formula & symmetry & system & functional & remark & result \\
\hline
O-site vacancy in amorphous quaternary In–Ga–Zn–O, In:Ga:Zn = 5:1:6 & - & number of atoms: 162, sample index: 7 & r2SCAN & a learned potential made the glass; not checked against measurements & E$_{mean}$ over all locally relaxed O sites − E$_{min}$ (lowest found), charge state +2 1.37 eV; SD of the energy distribution over all O sites, charge +2, each site only locally relaxed 0.71 eV \\
cubic BAs & F-43m & P on B's site, neutral & r2SCAN & rough, as its electronic state depends on the k-points & shortest P–As interatomic distance 2.32 angstrom; k$_{stretch}$(P–As) for the nearest As 10.0 eV/Å²; interatomic distance r between P and its 2nd–4th closest As atoms 2.37 angstrom; bond-stretching force constant between phosphorus and each of its 2nd to 4th closest arsenic atoms 4.9 eV/Å² \\
In-Ga-Zn oxide (amorphous, 1:3:2 metal atomic ratio) & - & O atom (bonded to 1 In, 1 Ga and 1 Zn; to 1 In, 2 Ga and 1 Zn without the defect; 3.07 Å from the defect) at an O vacancy (charge +2; the missing O was bonded to 1 In, 1 Ga and 1 Zn; nearest metals Zn at 2.4 Å, In at 2.5 Å, Ga at 2.8 Å, Zn at 3.1 Å and Zn at 3.3 Å) & r2SCAN & not checked against measurements; a learned potential made the glass; without the cell's charged background, about 0.2 eV higher per unit of positive charge; with the core hole its sign may differ & initial-state ΔBE(O 1s) vs. the O mean in the defect-free film -0.11 eV; initial-state O 1s core-level binding energy shift relative to the same atom in the defect-free structure -0.20 eV \\
polar orthorhombic (Pca21) HfO2 with Sn on 3.12% of the cation sites & - & stress-free, one quasi-random Hf31SnO64 cell, uniform polarization reversal through the tetragonal structure & r2SCAN & not checked against measurements & ferroelectric switching barrier 82.5 meV per formula unit; energy of the switched state referenced to the as-built state, dopants staying on the same sites 0.0 meV per formula unit; ferroelectric polarization P$_{s}$ along c, half of the total reversal 2P_s 51.2 μC/cm² \\
electron-induced dipolar dissociation of gaseous CHFBrI into Br⁻ and CHFI⁺ & - & - & r²SCAN-D4//ωB97X-D3(BJ) & not checked against measurements & reaction threshold energy from thermochemistry at 0 K 7.49 eV \\
gas-phase dissociative electron attachment e⁻ + Sn(allyl)2 → Sn(allyl)⁻ (rearranged) + allyl & - & - & r²SCAN-D4//ωB97X-D3(BJ) & not checked against measurements & reaction threshold energy from thermochemistry at 0 K 0.81 eV \\
CH$_{3}$CH(CH$_{3}$)CH(CH$_{3}$)CH$_{3}$/Ru(0001) & - & - & rev-vdW-DF2 & - & ZPE change on adsorption -0.07 eV; sum of net atomic Bader charges over the adsorbate 0.01 e; adsorption-induced work function change at a coverage of one adsorbate per 1.02 nm² -0.84 eV; upper end of the adsorbate's harmonic vibrational spectrum 3029 1/cm \\
gaseous WSF3⁻ & - & singlet, anion of: trifluorosulfidotungsten & PBE0-D3(BJ)//ωB97X-D3(BJ) & - & singlet–triplet splitting ΔE$_{ST}$ (triplet minus singlet, no ZPE) 0.13 eV \\